DFT results

A15 GaV3 (Pm-3n, cubic) | RPBE | lattice parameter a: 4.825 Å; vs experimental value: a = 4.816 Å (A15)